{"formula": "4H-CSi", "case": "vanadium substituting for Si paired with a vacancy on the C sublattice, C(h) and Si(h) sites, total moment 0 μB at q = -1 and 1 μB at q = -2, metastable geometry at q = -2", "xc": "DD-r2SCAN + one-dimensional multiphonon theory with HSE06 coupling", "remark": "from an extrapolated curve; such values missed their lab check badly, and real capture can be far faster", "direct non-radiative multiphonon capture cross-section for electrons at 300 K, defect initially in charge state -1 [cm²]": 1.3e-17}
{"formula": "zinc-blende InP", "sg": "F-43m", "case": "W on In's site, net spin 2 μB at charge +1 and 1 μB at charge 0", "xc": "HISS + one-dimensional multiphonon theory with HSE06 coupling", "remark": "other routes probably dominate; such values missed their lab check badly, and real capture can be far faster", "direct non-radiative multiphonon capture cross-section for electrons at 300 K, defect initially in charge state +1 [cm²]": 1.6e-21}
{"formula": "rutile O2Ti", "sg": "P4_2/mnm", "case": "Ru substituting for Ti (Ru_Ti), net magnetization 2 μB (q = +2), 3 μB (q = +1)", "xc": "HISS + one-dimensional multiphonon theory with HSE06 coupling", "remark": "a lower electronic state was found; depends on the cell's size; the host also self-traps holes; such values missed their lab check badly, and real capture can be far faster", "direct multiphonon-emission cross section for valence-band hole capture at 300 K, q = +1 [cm²]": 6.9e-15}
{"formula": "diamond cubic Si", "case": "Pt–Li defect pair (Pt_Si–Li_i), net magnetization 0 μB (q = +1), 1 μB (q = 0)", "xc": "r2SCAN + one-dimensional multiphonon theory with HSE06 coupling", "remark": "the spin is unsure; from an extrapolated curve; other routes probably dominate; such values missed their lab check badly, and real capture can be far faster", "direct non-radiative multiphonon capture cross-section for electrons at 300 K, defect initially in charge state +1 [cm²]": 1.7e-20}
{"formula": "GaInO4Zn", "sg": "P2/m", "case": "Li–N defect pair (Li_Zn–N_O), cations ordered, O site, first shell of 2 Ga + 2 Zn with mean distance 2.03 Å, m_tot = 1 μB at q = +3 and 2 μB at q = +2, metastable (not lowest-energy) state at q = +3", "xc": "HISS + one-dimensional multiphonon theory with HSE06 coupling", "remark": "it has rearranged away from the named sites; one charge is never the lowest (negative U); other routes probably dominate; such values missed their lab check badly, and real capture can be far faster", "direct non-radiative multiphonon capture cross-section for electrons at 300 K, defect initially in charge state +3 [cm²]": 6.1e-22}
{"formula": "ordered Hf0.5Zr0.5O2", "sg": "Pc", "case": "oxygen divacancy (V_O–V_O), two O sites: 2 Hf + 1 Zr at d̄ = 2.11 Å, and 2 Hf + 2 Zr at d̄ = 2.19 Å, M = 1 μB (q = +3), 0 μB (q = +2), metastable at q = +3", "xc": "r2SCAN + one-dimensional multiphonon theory with HSE06 coupling", "remark": "one charge is never the lowest (negative U); the pair isn't bound at some charges; other routes probably dominate; such values missed their lab check badly, and real capture can be far faster", "direct non-radiative multiphonon capture cross-section for electrons at 300 K, defect initially in charge state +3 [cm²]": 1.2e-15}
{"formula": "zincblende SZn", "case": "N substituting for S (N_S), net magnetization 1 μB (q = 0), 0 μB (q = -1)", "xc": "r2SCAN + one-dimensional multiphonon theory with HSE06 coupling", "remark": "one vibration describes it poorly; one charge would lose its carrier to a band; from an extrapolated curve; such values missed their lab check badly, and real capture can be far faster", "direct multiphonon-emission cross section for valence-band hole capture at 300 K, q = -1 [cm²]": 5.7e-15}
{"formula": "wurtzite GaN", "sg": "P63mc", "case": "P on N's site next to interstitial F, net spin 1 μB at charge 0 and 0 μB at charge -1", "xc": "HSE06 + one-dimensional multiphonon theory", "remark": "one charge is never the lowest (negative U); from an extrapolated curve; near or past the s-wave limit, so it only shows fast capture; such values missed their lab check badly, and real capture can be far faster", "direct multiphonon-emission cross section for valence-band hole capture at 300 K, q = -1 [cm²]": 3.3e-14, "direct multiphonon-emission cross section for valence-band hole capture at 150 K, q = -1 [cm²]": 4e-14, "direct multiphonon-emission cross section for valence-band hole capture at 450 K, q = -1 [cm²]": 3.6e-14, "C_p (300 K, direct multiphonon capture, defect charge q = -1 before capture) [cm³/s]": 3.3e-07, "thermal activation energy of σ_p near 300 K, hole capture by the defect in charge state -1 [eV]": 0.00}
{"formula": "monoclinic O2Zr", "sg": "P2_1/c", "case": "Pd substituting for Zr (Pd_Zr), net magnetization 1 μB (q = +1), 0 μB (q = 0)", "xc": "DD-r2SCAN + one-dimensional multiphonon theory with HSE06 coupling", "remark": "the same atoms are lower as another defect; the host also self-traps holes; such values missed their lab check badly, and real capture can be far faster", "direct multiphonon-emission cross section for valence-band hole capture at 300 K, q = 0 [cm²]": 8.5e-15}
{"formula": "beta-N4Si3", "case": "Hf–vacancy defect pair (Hf_Si–V_N), 3-coordinate N site, mean N–Si bond length 1.73 Å, spin-only moments 1 μB (charge +2) and 0 μB (charge +1)", "xc": "HISS + one-dimensional multiphonon theory with HSE06 coupling", "remark": "one charge is never the lowest (negative U); one vibration describes it poorly; other routes probably dominate; such values missed their lab check badly, and real capture can be far faster", "direct multiphonon-emission cross section for valence-band hole capture at 300 K, q = +1 [cm²]": 1.6e-22}
{"formula": "c-In2O3", "case": "Co substituting for In (Co_In), 6-coordinate In site, mean In–O bond length 2.18 Å, spin-only moments 4 μB (charge 0) and 3 μB (charge -1)", "xc": "HISS + one-dimensional multiphonon theory with HSE06 coupling", "remark": "the carrier changes its orbital on the way; a real capture probably passes through an excited state; the host also self-traps holes; from an extrapolated curve; other routes probably dominate; such values missed their lab check badly, and real capture can be far faster", "direct multiphonon-emission cross section for valence-band hole capture at 300 K, q = -1 [cm²]": 4.3e-16}
{"formula": "wurtzite AlN", "sg": "P6_3mc", "case": "Ca–vacancy defect pair (Ca_Al–V_Al), net magnetization 0 μB (q = 0), 1 μB (q = -1)", "xc": "HSE06 + one-dimensional multiphonon theory", "remark": "a lower electronic state was found; other routes probably dominate; such values missed their lab check badly, and real capture can be far faster", "direct multiphonon-emission cross section for valence-band hole capture at 300 K, q = -1 [cm²]": 1.7e-18, "direct multiphonon-emission cross section for valence-band hole capture at 150 K, q = -1 [cm²]": 2.2e-18, "direct multiphonon-emission cross section for valence-band hole capture at 450 K, q = -1 [cm²]": 2e-18, "C_p (300 K, direct multiphonon capture, defect charge q = -1 before capture) [cm³/s]": 1.6e-11, "thermal activation energy of σ_p near 300 K, hole capture by the defect in charge state -1 [eV]": 0.00}
{"formula": "monoclinic HfO2", "sg": "P2_1/c", "case": "S–H defect pair (S_O–H_i), 3-coordinate O site, mean O–Hf bond length 2.08 Å, spin-only moments 0 μB (charge +3) and 1 μB (charge +2)", "xc": "DD-r2SCAN + one-dimensional multiphonon theory with HSE06 coupling", "remark": "it has rearranged away from the named sites; a lower electronic state was found; one charge is never the lowest (negative U); the host also self-traps holes; other routes probably dominate; the repulsion is overstated; such values missed their lab check badly, and real capture can be far faster", "direct multiphonon-emission cross section for valence-band hole capture at 300 K, q = +2 [cm²]": 9.4e-22}
{"formula": "alpha-quartz GeO2", "sg": "P3121", "case": "S on O's site, net spin 1 μB at charge +1 and 0 μB at charge 0", "xc": "HISS + one-dimensional multiphonon theory with HSE06 coupling", "remark": "the same atoms are lower as another defect; such values missed their lab check badly, and real capture can be far faster", "direct multiphonon-emission cross section for valence-band hole capture at 300 K, q = 0 [cm²]": 1e-19}
{"formula": "rutile O2Sn", "sg": "P4_2/mnm", "case": "Al substituting for Sn (Al_Sn), net magnetization 1 μB (q = 0), 0 μB (q = -1)", "xc": "HISS + one-dimensional multiphonon theory with HSE06 coupling", "remark": "the carrier changes its orbital on the way; from an extrapolated curve; near or past the s-wave limit, so it only shows fast capture; such values missed their lab check badly, and real capture can be far faster", "direct multiphonon-emission cross section for valence-band hole capture at 300 K, q = -1 [cm²]": 3.3e-12}
{"formula": "alpha-Al2O3", "sg": "R-3c", "case": "N–vacancy defect pair (N_O–V_O), net magnetization 1 μB (q = 0), 0 μB (q = -1)", "xc": "HSE06 + one-dimensional multiphonon theory", "remark": "such values missed their lab check badly, and real capture can be far faster", "direct non-radiative multiphonon capture cross-section for electrons at 300 K, defect initially in charge state 0 [cm²]": 7e-19, "direct non-radiative multiphonon capture cross-section for electrons at 150 K, defect initially in charge state 0 [cm²]": 3.8e-19, "direct non-radiative multiphonon capture cross-section for electrons at 450 K, defect initially in charge state 0 [cm²]": 2.2e-18, "electron capture coefficient C_n at 300 K by direct multiphonon capture, initial charge state 0 [cm³/s]": 1.3e-11, "thermal activation energy of σ_n near 300 K, electron capture at q = 0 [eV]": 0.05}
{"formula": "zincite (ZnO)", "case": "substitutional Tc impurity at the Zn site, spin magnetic moments of 2 and 1 μB in charge states +3 and +2, respectively", "xc": "r2SCAN + one-dimensional multiphonon theory with HSE06 coupling", "remark": "the spin is unsure; from an extrapolated curve; other routes probably dominate; depends on where the coupling is taken; such values missed their lab check badly, and real capture can be far faster", "direct non-radiative multiphonon capture cross-section for electrons at 300 K, defect initially in charge state +3 [cm²]": 2.3e-16}
{"formula": "wurtzite BeO", "sg": "P6_3mc", "case": "F substituting for O (F_O), spin state with total moment 1 μB for defect charge -2 and 0 μB for defect charge -3, metastable form of the defect at charge -3", "xc": "HISS + one-dimensional multiphonon theory with HSE06 coupling", "remark": "one charge is never the lowest (negative U); the repulsion is overstated; such values missed their lab check badly, and real capture can be far faster", "direct non-radiative multiphonon capture cross-section for electrons at 300 K, defect initially in charge state -2 [cm²]": 1.7e-22}
{"formula": "bixbyite O3Y2", "case": "Sb substituting for Y (Sb_Y), on Y bonded to 6 O at 2.28 Å on average, magnetization 0 μB per cell at charge 0 and 1 μB per cell at charge -1, not the lowest-energy form at charge 0", "xc": "HSE06 + one-dimensional multiphonon theory", "remark": "one charge is never the lowest (negative U); the carrier changes its orbital on the way; one vibration describes it poorly; from an extrapolated curve; such values missed their lab check badly, and real capture can be far faster", "direct non-radiative multiphonon capture cross-section for electrons at 300 K, defect initially in charge state 0 [cm²]": 8.2e-17, "direct non-radiative multiphonon capture cross-section for electrons at 150 K, defect initially in charge state 0 [cm²]": 5.3e-18, "direct non-radiative multiphonon capture cross-section for electrons at 450 K, defect initially in charge state 0 [cm²]": 2.5e-16, "electron capture coefficient C_n at 300 K by direct multiphonon capture, initial charge state 0 [cm³/s]": 1.3e-09, "thermal activation energy of σ_n near 300 K, electron capture at q = 0 [eV]": 0.08}
{"formula": "beta-Ga2O3", "sg": "C2/m", "case": "F on O's site next to a vacancy of Ga, on the Ga site with 4 O neighbours at a mean 1.84 Å and the O site with 3 Ga neighbours at a mean 1.91 Å, net spin 2 μB at charge 0 and 1 μB at charge -1", "xc": "HSE06 + one-dimensional multiphonon theory", "remark": "the carrier changes its orbital on the way; from an extrapolated curve; other routes probably dominate; such values missed their lab check badly, and real capture can be far faster", "direct non-radiative multiphonon capture cross-section for electrons at 300 K, defect initially in charge state 0 [cm²]": 2.5e-23, "direct non-radiative multiphonon capture cross-section for electrons at 150 K, defect initially in charge state 0 [cm²]": 3.7e-24, "direct non-radiative multiphonon capture cross-section for electrons at 450 K, defect initially in charge state 0 [cm²]": 1.4e-22, "electron capture coefficient C_n at 300 K by direct multiphonon capture, initial charge state 0 [cm³/s]": 5.6e-16, "thermal activation energy of σ_n near 300 K, electron capture at q = 0 [eV]": 0.10}